compound  space group  case  method  remark  result
SrCaF₂  No. 166  O(F) center, 25% O-doped  HISS  doubtful: the average over energy may be far from the value at the Fermi level itself, and can even change the other way  density of states within about 0.4 eV of the Fermi energy 0.200 states/eV per atom
PuCo₂Si₂  No. 69  Co(Pu)⁰ center, supercell size: 30 atoms  DFT-PBEsol  -  density of states within about 0.4 eV of the Fermi energy 1.503 states/eV per atom; spin polarisation near the Fermi level 15.29 %; total magnetization of the cell 4.67 μ_B; maximum spin magnetic moment on a single atom 4.642 μ_B